Calculations on the neutral point defect Hfᵢ in trigonal HfVBr₆ [P3̄1m] (simulation box of 24 atoms) with r2SCAN+D3(BJ) yield a total spin magnetic moment of the cell of 9.001 μB and a largest local magnetic moment (spin contribution) of 2.484 μB.